* Mo₆Mg₃EuO₁₆ in No. 6: r2SCAN+U formation enthalpy -2.28 eV per atom